According to r2SCAN+U+rVV10, CuRe2O8 in P-1 has a magnitude of the Cu spin magnetic moment with spin-orbit coupling of 0.76 Bohr magnetons and a net spin moment μS from a spin-orbit calculation of 1.00 μB per formula unit.

At the DFT (r2SCAN) level, CoHf4S8 (cobalt hafnium sulfide) in C2/m, #12 shows a magnitude of the Co spin magnetic moment with spin-orbit coupling of 1.85 Bohr magnetons and a net spin moment μS from a spin-orbit calculation of 1.89 μB per formula unit.

According to r2SCAN+U, Mn5Zn4Te3O18 in C2/c, #15 has a magnitude of the Mn spin magnetic moment with spin-orbit coupling of 4.10 Bohr magnetons.

At the r2SCAN+U+rVV10 level, MoCoPoO6 in P21212, #18 shows a magnitude of the Co spin magnetic moment with spin-orbit coupling of 2.61 Bohr magnetons.

At the r2SCAN+U level, Cs2RbUF8 in I-4m2 shows a magnitude of the U spin magnetic moment with spin-orbit coupling of 0.80 Bohr magnetons and a net spin moment μS from a spin-orbit calculation of 0.93 μB per formula unit.

At the r2SCAN+U+rVV10 level, Tl2AgCrBr6 in P21/c shows a magnitude of the Cr spin magnetic moment with spin-orbit coupling of 2.96 Bohr magnetons.

According to r2SCAN+rVV10, KGdMgTe3 (potassium gadolinium magnesium telluride) in Cmcm, #63 has a magnitude of the Gd spin magnetic moment with spin-orbit coupling of 7.00 Bohr magnetons.

At the r2SCAN+U level, Ra2CuAmO6 (radium copper americium oxide) in I4/mmm, #139 shows a magnitude of the Cu spin magnetic moment with spin-orbit coupling of 0.62 Bohr magnetons and a magnitude of the Am spin magnetic moment with spin-orbit coupling of 3.07 Bohr magnetons.

According to DFT (r2SCAN), CoCuSb (cobalt copper antimonide) in P4/nmm, #129 has a magnitude of the Co spin magnetic moment with spin-orbit coupling of 1.55 Bohr magnetons and a net spin moment μS from a spin-orbit calculation of 1.42 μB per formula unit.

According to DFT (r2SCAN), CrMnIrGe in F-43m has a magnitude of the Cr spin magnetic moment with spin-orbit coupling of 2.46 Bohr magnetons, a magnitude of the Mn spin magnetic moment with spin-orbit coupling of 3.73 Bohr magnetons, a magnitude of the Ir spin magnetic moment with spin-orbit coupling of 0.32 Bohr magnetons and a net spin moment μS from a spin-orbit calculation of 1.68 μB per formula unit.

At the r2SCAN+rVV10 level, Cs2Pa2Se5 (cesium protactinium selenide) in Cmce, #64 shows a magnitude of the Pa spin magnetic moment with spin-orbit coupling of 0.77 Bohr magnetons.

According to DFT (r2SCAN), intermetallic Ni3RhPt2 in P4/mmm, #123 has a magnitude of the Ni spin magnetic moment with spin-orbit coupling of 0.95 Bohr magnetons, a magnitude of the Rh spin magnetic moment with spin-orbit coupling of 0.94 Bohr magnetons, a magnitude of the Pt spin magnetic moment with spin-orbit coupling of 0.34 Bohr magnetons and a net spin moment μS from a spin-orbit calculation of 4.21 μB per formula unit.

At the r2SCAN+rVV10 level, K3CrNp3S8 in R-3m shows a magnitude of the Cr spin magnetic moment with spin-orbit coupling of 2.99 Bohr magnetons, a magnitude of the Np spin magnetic moment with spin-orbit coupling of 3.24 Bohr magnetons and a net spin moment μS from a spin-orbit calculation of 13.60 μB per formula unit.

According to r2SCAN+U, CuTa2O6 (copper tantalum oxide) in Immm, #71 has a magnitude of the Cu spin magnetic moment with spin-orbit coupling of 0.70 Bohr magnetons.

According to DFT (r2SCAN), RbKNpF6 (rubidium potassium neptunium fluoride) in P-31c, #163 has a magnitude of the Np spin magnetic moment with spin-orbit coupling of 2.45 Bohr magnetons.

At the DFT (r2SCAN) level, RbPaNpO6 (rubidium protactinium neptunium oxide) in Imma, #74 shows a magnitude of the Np spin magnetic moment with spin-orbit coupling of 0.95 Bohr magnetons.